When one HCl molecule on free-standing monolayer 1H-MoS2 with a hole of one ring (three Mo and three S columns) is calculated with rev-vdW-DF2 on r2SCAN+rVV10 geometries (remark: r2SCAN+rVV10 missed its lab check on the few such cases measured; the empty sheet may be in a higher spin state; one such state, which may not be the lowest), the dissociative chemisorption energy relative to the free gas molecule is -2.04 eV.